{"formula": "GeSb4S7", "sg": "P2_1/m", "case": "chlorine substituting for sulfur (site 6 of 7), sublattice concentration 1/28", "xc": "r²SCAN+rVV10", "remark": "doubtful", "energy of substitution [eV]": 0.14}